Simulation summary

According to phonons alone in PBEsol, at 300 K, FeAl3Si2 in Pbcn has an electron λ_mfp(300 K) of 4.6 nm.